Simulation summary

Compound, Space group, System, Method, Remark, Result
gaseous Ge(OEt)2, -, name: diethoxogermanium, ωB97X-D3(BJ), -, shortest Ge-O distance (center to ligand) 1.769 Å; longest Ge-O distance (center to ligand) 1.794 Å; O-Ge-O angle 98 degrees
pseudomorphic Al₀.₂₅Ga₀.₇₅N/GaN(0001), -, Ga atom (bonded to 4 N at 1.95 to 1.97 Å; 3.4 Å from the defect's centre; 6.1 Å into the Al0.25Ga0.75N from the interface at the N face (000-1) of GaN) at interstitial H (charge +1; 4.9 Å into the Al0.25Ga0.75N from the interface at the N face (000-1) of GaN) in a stack, r2SCAN ΔSCF on HSE06 geometries, atoms' shifts narrowly missed their lab check; one small model of the interface; the alloy is an ordered stand-in; includes this model's interface dipole, core-level Ga 2p binding-energy shift (relative to the mean line inside the GaN without the defect) 0.46 eV
HCHO precursor or reactant on an unpassivated α-Al₂O₃(0001) surface, -, "molecular adsorption, coverage 0.73 nm⁻²", r2SCAN+rVV10, -, shortest bond from adsorbate O to surface Al 1.75 Å; shortest bond from adsorbate C to surface O 1.54 Å; largest change in C-O bond length on adsorption 0.163 Å; largest change in C-H bond length on adsorption -0.019 Å
reaction Mo(CH2CHCH2)Cp(CO)2* → MoCp(CO)2* + CH2CHCH2* on Mo(110) precovered with 1.7 (Cp) per nm², -, A = 1.75 nm², optB88-vdW//rev-vdW-DF2, "the same calculation in rev-vdW-DF2 missed its lab check on clean surfaces' barriers; an adsorbed state may be short-lived; no saddle, as the path falls straight to the products", energy of the proposed path's top above the adsorbed reactant 0.01 eV
a-In–Ga–Zn–O with cation ratio In:Ga:Zn = 2:1:2, -, "O atom (neighbours Ga at 1.88 Å (which has 4 O), Zn at 2.07 Å (4 O), In at 2.25 Å (6 O), In at 2.37 Å (5 O); 2.31 Å from the defect) at an O vacancy (charge +2; the missing O was bonded to 2 In and 1 Zn; nearest metals In at 2.1 Å, In at 2.4 Å, Zn at 2.7 Å, Ga at 3.1 Å and Zn at 3.4 Å), spectral broadening 1 eV, measured ZnO peak used as the energy calibration standard", r2SCAN with half a core hole, not checked against measurements; a learned potential made the glass, peak cross-section of the O K-edge absorption (1st of 2 peaks) 1.09 Mb; peak cross-section of the O K-edge absorption (2nd of 2 peaks) 1.34 Mb
HfN, Fm3̄m, "Ni solute, rich limits from the elemental reference phases or the onset of spontaneous vacancy formation, neglecting secondary compound phases", r2SCAN, this method missed its lab check, "equilibrium activation energy of diffusion by Hf vacancies, from its most stable site (Hf-rich) 4.74 eV; equilibrium activation energy of diffusion by N vacancies, from its most stable site (Hf-rich) 3.21 eV; equilibrium activation energy of diffusion by Hf vacancies, from its most stable site (N-rich) 2.91 eV; equilibrium activation energy of diffusion by N vacancies, from its most stable site (N-rich) 4.92 eV"
a-In–Ga–Zn–O with cation ratio In:Ga:Zn = 1:1:4, -, "12 Ga atoms, quenched structure 4, no defects", LAK on r2SCAN geometries, such values missed their lab check; a learned potential made the glass, mean size of the quadrupole coupling C_Q of ⁷¹Ga (over all) 15.6 MHz
clean TiN(100) surface, -, "reaction SiH2I2 → SiH2I* + I* at a full inhibitor layer of butanethiol (bound by BuSH → C4H9S* + ½ H2; 5.6 per nm²), less one molecule per cell,, supercell area of 1.78 nm²", r2SCAN+rVV10, not checked against measurements; the reference layer relaxed to a lower form, reaction energy (from the separated reactants to the adsorbed products) -0.61 eV